DFT results

compound, space group, theory, remark, formation energy [eV/atom], observed
ZrCr2Nb2N5, "Imm2, orthorhombic", DFT (PBE), not the ground state, -0.88, -
Pd3Pt3Si2, "Pmmm, orthorhombic", DFT (PBEsol), -, -0.44, -
BaPb7Zn4S12, Pm, PET-OMat-S (machine-learned potential), -, -0.71, -
NaGaSSe, "R3m, rhombohedral", PBE+D3(BJ), -, -0.16, -
In2Al3AsSb4, "Imm2, orthorhombic", DFT (PBE), -, -0.17, -
W2MoS6, "P3m1, trigonal", r2SCAN+rVV10, -, -1.02, -
α-pentatantalum trisilicide, "I4/mcm, tetragonal", DFT-LDA, doubtful: it includes the strain energy of another functional's geometry, -0.63, formation enthalpy = -335 kJ/mol (298 K)
TaWSe4, "P-6m2, hexagonal", r2SCAN meta-GGA, doubtful: it includes the strain energy of another functional's geometry, -0.74, -